Task: estimate the ωB97M-V without VV10//ωB97X-D3(BJ) result for gaseous CF3OO (name: trifluoromethylperoxyl radical).
Answer: magnitude of the dipole moment 0.73 D

Q: What does PBE0-D3(BJ) give for gaseous Si(vinyl)(NMe2)3?
A: The molecular dipole is 0.38 D, the HOMO eigenvalue is -6.01 eV, the calculated HOMO-LUMO separation is 5.77 eV, the E_ZPVE is 765.7 kJ mol⁻¹, the standard molar entropy S°_m(298 K) is 548 J/(mol K) and the harmonic frequency of the mode with the highest IR intensity is 2970 cm⁻¹.

Task: estimate the PBE0-D3(BJ) result for gaseous PMe.
Answer: molecular dipole 1.44 D, HOMO eigenvalue -6.57 eV, calculated HOMO-LUMO separation 4.29 eV, E_ZPVE 93.9 kJ mol⁻¹, standard molar entropy S°_m(298 K) 244 J/(mol K) and harmonic frequency of the mode with the highest IR intensity 1436 cm⁻¹

Q: What does ωB97M-V without VV10//ωB97X-D3(BJ) give for gaseous Al(C5Me5) (name: (pentamethylcyclopentadienyl)aluminium)?
A: The magnitude of the dipole moment is 1.80 D.

Q: What does scalar-relativistic r2SCAN give for a pair of neutral Sc and Tl atoms in vacuum (lowest-energy state found, μ > 0 for Tl(δ+) polarity)?
A: The μ at 2.2 Å separation is -0.62 D, the μ at 2.4 Å separation is -0.72 D and the μ at 2.6 Å separation is -0.69 D.

Q: What does rev-vdW-DF2 give for gaseous InC4H12Sb, the monomer of In3(C2H6Sb)3(Me)6 (C2H6Sb has SMILES [CH3][Sb-][CH3]) (from the crystal with space group P21/c, 4 formula units per primitive cell)?
A: The net dipole moment is 0.61 D.

Task: estimate the scalar-relativistic r2SCAN result for a pair of neutral Be and Pb atoms in vacuum (lowest-energy state found, μ > 0 for Pb(δ+) polarity).
Answer: μ at 1 Å separation 0.58 D, μ at 1.1 Å separation 0.72 D, μ at 1.2 Å separation 0.72 D, μ at 1.3 Å separation 0.56 D, μ at 1.4 Å separation 0.62 D and μ at 1.5 Å separation 0.31 D

Task: estimate the scalar-relativistic r2SCAN result for a pair of neutral Br and Ru atoms in vacuum (lowest-energy state found, μ > 0 for Ru(δ+) polarity).
Answer: μ at 0.7 Å separation -2.00 D, μ at 0.8 Å separation -1.80 D, μ at 0.9 Å separation -0.64 D, μ at 1 Å separation -1.69 D, μ at 1.1 Å separation -0.90 D and μ at 1.2 Å separation -0.27 D

Q: What does PBE0-D3(BJ) give for gaseous BiMeCl2?
A: The molecular dipole is 4.01 D, the HOMO eigenvalue is -7.75 eV, the calculated HOMO-LUMO separation is 5.82 eV, the E_ZPVE is 99.4 kJ mol⁻¹, the standard molar entropy S°_m(298 K) is 365 J/(mol K) and the harmonic frequency of the mode with the highest IR intensity is 320 cm⁻¹.

Q: What does ωB97M-V without VV10//ωB97X-D3(BJ) give for gaseous GaMe(NH2)2 (name: diamido(methyl)gallium)?
A: The magnitude of the dipole moment is 0.16 D.

Task: estimate the ωB97X-D3(BJ) result for gaseous Rh(CH2CHCH2)(CO)2.
Answer: permanent electric dipole moment (μ) 2.03 D

Task: estimate the rev-vdW-DF2 result for gaseous Sn(C5H11)2Cl2 (C5H11 has SMILES [CH2-]CCCC) (from the crystal with space group P212121, 4 formula units per primitive cell, an ordered model of a disordered crystal).
Answer: net dipole moment 4.82 D, d_avg(Sn–Cl) 2.375 Å and d_avg(Sn–C) 2.171 Å

Q: What does scalar-relativistic r2SCAN give for a pair of neutral Li and Kr atoms in vacuum (lowest-energy state found, μ > 0 for Kr(δ+) polarity)?
A: The μ at 2.4 Å separation is 3.43 D, the μ at 2.6 Å separation is 2.98 D, the μ at 2.8 Å separation is 2.49 D, the μ at 3 Å separation is 1.96 D and the μ at 3.25 Å separation is 1.37 D.

Task: estimate the ωB97M-V without VV10//ωB97X-D3(BJ) result for gaseous SnEt3Cl (name: chlorotriethyltin).
Answer: magnitude of the dipole moment 3.28 D

Task: estimate the PBE0-D3(BJ) result for gaseous Ti(C5Me5)(OH)3.
Answer: molecular dipole 2.87 D, HOMO eigenvalue -6.44 eV, calculated HOMO-LUMO separation 5.85 eV, E_ZPVE 689.6 kJ mol⁻¹, standard molar entropy S°_m(298 K) 568 J/(mol K) and harmonic frequency of the mode with the highest IR intensity 541 cm⁻¹

Q: What does ωB97M-V without VV10//ωB97X-D3(BJ) give for gaseous SO (name: sulfur monoxide)?
A: The magnitude of the dipole moment is 1.58 D.